Relaxed structures from a DFT study of Pd at the Σ19 (116)[1-10] symmetric tilt grain boundary in bcc Mo

They can include metastable forms and reference structures, such as a clean host or a free molecule. Learned potentials proposed many of the starting structures, and made any amorphous part.

A slab (Mo107Pd), relaxed in r2SCAN with the first 14 atoms held:
108
Lattice="4.4559 6.867 0 -4.4559 6.867 0 0 0 39.98" pbc="T T F"
Mo -1.113 6.954 18.646
Mo 3.343 6.954 18.646
Mo 1.115 4.88 19.193
Mo 1.115 11.747 19.193
Mo -1.113 2.616 19.312
Mo -1.113 9.483 19.312
Mo 1.115 2.745 20.704
Mo -1.113 4.949 20.741
Mo 1.115 9.612 20.704
Mo -1.113 11.816 20.741
Mo -3.341 7.062 21.288
Mo 1.115 7.062 21.288
Mo -1.113 2.389 22.086
Mo -1.113 9.256 22.086
Mo -1.113 4.171 6.501
Mo -1.113 11.038 6.501
Mo 1.115 1.927 7
Mo 1.115 8.794 7
Mo -1.113 6.517 7.424
Mo 3.343 6.517 7.424
Mo 1.115 4.427 7.796
Mo 1.115 11.294 7.796
Mo -1.113 2.309 8.276
Mo -1.113 9.176 8.276
Mo -3.341 6.996 8.816
Mo 1.115 6.997 8.816
Mo -1.113 4.837 9.397
Mo -1.113 11.704 9.397
Mo 1.115 2.669 9.897
Mo 1.115 9.536 9.897
Mo -1.113 7.357 10.406
Mo 3.343 7.357 10.406
Mo -3.341 5.185 10.884
Mo 1.115 5.185 10.884
Mo -1.113 3.007 11.396
Mo -1.113 9.873 11.396
Mo -3.341 7.706 11.908
Mo 1.115 7.706 11.908
Mo -1.113 5.545 12.44
Mo 3.343 5.545 12.44
Mo 1.115 3.384 12.954
Mo 1.115 10.25 12.954
Mo -1.113 8.072 13.437
Mo 3.343 8.072 13.436
Mo -3.341 5.914 13.975
Mo 1.115 5.914 13.975
Mo -1.113 3.741 14.47
Mo -1.113 10.608 14.47
Mo -3.341 8.429 14.959
Mo 1.115 8.428 14.959
Mo -1.113 6.263 15.511
Mo 3.343 6.263 15.511
Mo 1.115 4.11 16.023
Mo 1.115 10.977 16.023
Mo -1.113 1.899 16.448
Mo -1.113 8.765 16.449
Mo -3.341 6.626 17.088
Mo 1.115 6.626 17.088
Mo -1.113 4.5 17.547
Mo -1.113 11.367 17.548
Mo 1.115 2.258 17.933
Mo 1.116 9.125 17.933
Mo 1.116 4.637 22.431
Mo 1.114 11.504 22.431
Mo -1.113 6.747 22.876
Mo 3.343 6.747 22.875
Mo 1.115 2.019 23.544
Mo 1.115 8.886 23.544
Mo -1.113 4.235 23.959
Mo -1.113 11.1 23.962
Mo -3.341 6.385 24.459
Mo 1.116 6.385 24.459
Mo -1.113 8.547 25.032
Mo 3.343 8.544 25.035
Mo 1.115 3.863 25.508
Mo 1.115 10.73 25.508
Mo -1.113 6.037 26.003
Mo 3.343 6.036 26.003
Mo -3.34 8.196 26.541
Mo 1.114 8.196 26.541
Mo -1.113 3.504 27.026
Mo -1.113 10.367 27.047
Mo -3.339 5.671 27.539
Mo 1.114 5.671 27.539
Mo -1.113 7.824 28.074
Mo 3.343 7.828 28.077
Mo 1.126 3.123 28.581
Mo 1.104 9.99 28.581
Mo -1.113 5.29 29.08
Mo 3.343 5.298 29.096
Mo -3.339 7.478 29.575
Mo 1.114 7.478 29.575
Mo -1.113 2.801 30.075
Mo -1.113 9.639 30.139
Mo 1.116 4.965 30.584
Mo 1.114 11.832 30.584
Mo -1.113 7.055 31.138
Mo 3.343 7.126 31.165
Mo 1.071 2.447 31.689
Mo 1.159 9.314 31.689
Mo -1.113 11.489 32.135
Mo -1.113 4.555 32.187
Mo -3.319 6.655 32.555
Mo 1.094 6.656 32.555
Mo -1.113 2.086 32.976
Pd -1.113 8.905 33.076
Mo 1.171 4.25 33.445
Mo 1.059 11.117 33.445
